{"formula": "SnSi3O8", "sg": "R3m", "case": "at 1.5 GPa", "xc": "GGA-PBE", "lattice constant a [Å]": 5.437, "lattice constant c [Å]": 27.52, "density [g/cm³]": 2.341, "mean distance to the nearest neighbour [Å]": 1.634, "mean distance from the Sn site to its 4 nearest neighbours [Å]": 1.887}
{"formula": "ReW2", "sg": "Fmmm", "xc": "GGA-PBEsol", "lowest optical phonon at the zone centre (negative if imaginary) [cm⁻¹]": 96.99}
{"formula": "Ba2HfO4", "sg": "I4/mmm", "case": "under an applied pressure of 4 GPa", "xc": "GGA-PBEsol", "volume [Å³ per atom]": 16.1}
{"formula": "AgF6Ge", "sg": "P-1", "xc": "WC", "lowest optical phonon at the zone centre (negative if imaginary) [cm⁻¹]": 99.74}
{"formula": "monoclinic ZrO2", "sg": "P21/c", "case": "+2.4% shear strain between [010] and [001]", "xc": "rigid-ion Morse (force field)", "energy relative to the unstrained cell [meV/atom]": 3.205, "shear stress [GPa]": 3.626}
{"formula": "Co5NiPd2", "sg": "P3m1", "case": "(0001) plane strained biaxially by -1.5%", "xc": "MACE-MPA-0 (machine-learned potential)", "energy relative to the unstrained cell [meV/atom]": 7.035, "mean in-plane stress, positive in tension [GPa]": -6.347}
{"formula": "PbCd2S3", "sg": "Cmmm", "xc": "GGA-PBEsol", "volume [Å³ per atom]": 24.4}
{"formula": "BiSe4V", "sg": "P21/m", "case": "starting from the P21 structure", "xc": "PET-OMat-S (machine-learned potential)", "formation energy [eV per atom]": -0.38}
{"formula": "FeIr", "sg": "R-3m", "xc": "MACE-MPA-0 (machine-learned potential)", "formation energy [eV per atom]": 0.00}
{"formula": "AlGa3P4", "sg": "R3m", "case": "shear strain of +2.25% between the [1-100] and [11-20] directions", "xc": "GGA-PBEsol", "calculated smallest direct gap [eV]": 1.617}
{"formula": "Sc2Ge2Te5", "sg": "P-3m1", "case": "-4.5% uniaxial strain along [1-100], other dimensions held", "xc": "B3LYP", "calculated band gap [eV]": 1.13}
{"formula": "AlCu3Ni", "sg": "R3m", "xc": "GGA-PBE", "density [g/cm³]": 7.399, "mean distance to the nearest neighbour [Å]": 2.547, "lattice constant a [Å]": 2.633, "lattice constant c [Å]": 30.98, "mean distance from the Ni site to its 12 nearest neighbours [Å]": 2.578}
{"formula": "AgBiO2", "sg": "P4mm", "xc": "SevenNet-l3i5+D3(BJ) (machine-learned potential)", "remark": "doubtful: the cell is unstable against strain in DFT", "elastic constant C11 [GPa]": 59.80, "elastic constant C12 [GPa]": 94.73, "elastic constant C13 [GPa]": 35.70, "elastic constant C33 [GPa]": 40.71, "elastic constant C44 [GPa]": 14.27}
{"formula": "BaMg4Sb4Sr", "sg": "P-3m1", "xc": "GGA-PBE", "density [g/cm³]": 4.210, "mean distance to the nearest neighbour [Å]": 3.020, "lattice constant a [Å]": 4.785, "lattice constant c [Å]": 16.10, "mean distance from the Sb site to its 4 nearest neighbours [Å]": 2.910}
{"formula": "BaHf4O12PbSr2", "sg": "I4/mmm", "case": "(001) plane strained biaxially by +1%", "xc": "r²SCAN", "volume [Å³ per atom]": 14.2}
{"formula": "cadmium metastannate (CdSnO3)", "sg": "C2/m", "experiment": "CdSnO3 (perovskite type, Pnma): density 7.615 g/cm³ (X-ray cell volume)", "xc": "GGA-PBEsol", "lattice constant a [Å]": 11.98, "lattice constant b [Å]": 3.257, "lattice constant c [Å]": 7.339, "density [g/cm³]": 6.759, "mean distance to the nearest neighbour [Å]": 2.058, "β of the conventional cell [°]": 106.6}
{"formula": "tantalum nitride (TaN)", "sg": "P63mc", "xc": "GGA-PBEsol", "lowest optical phonon at the zone centre (negative if imaginary) [cm⁻¹]": 79.39}
{"formula": "FeF2", "sg": "P42/mnm", "xc": "PW91", "calculated smallest direct gap [eV]": 0.476}
{"formula": "Ge4TiV", "sg": "F222", "xc": "LDA", "volume [Å³ per atom]": 14.5}
{"formula": "MgS4Zn3", "sg": "Pmm2", "case": "(001) biaxial strain, ε∥ = +3%, ε⊥ = 0", "xc": "GGA-PBE", "mean distance to the nearest neighbour [Å]": 2.416, "shortest distance from Zn to its first shell of neighbours [Å]": 2.396, "longest distance from Zn to its first shell of neighbours [Å]": 2.424}
{"formula": "vacancy-ordered double perovskite Cs2TeCl6", "sg": "Fm-3m", "case": "-0.5% uniaxial strain along [110]", "xc": "GLLB-SC", "remark": "doubtful", "hole mass (harmonic mean over directions) [m_e]": 2.327}
{"formula": "Al11In", "sg": "Amm2", "xc": "GGA-PBEsol", "density [g/cm³]": 3.334, "mean distance to the nearest neighbour [Å]": 2.820, "lattice constant a [Å]": 9.519, "lattice constant b [Å]": 2.894, "lattice constant c [Å]": 14.88, "mean distance from the In site to its 12 nearest neighbours [Å]": 2.959}
{"formula": "Al2N4ScY", "sg": "C2/m", "xc": "PET-OMAD-S (machine-learned potential)", "bulk modulus [GPa]": 192}
{"formula": "Mo3S4Se4W", "sg": "P3m1", "case": "shear strain of +1.8% between the [11-20] and [1-100] directions", "xc": "PBE+D3(BJ)", "mean distance to the nearest neighbour [Å]": 2.450, "shortest distance from S to its first shell of neighbours [Å]": 2.398, "longest distance from S to its first shell of neighbours [Å]": 2.422}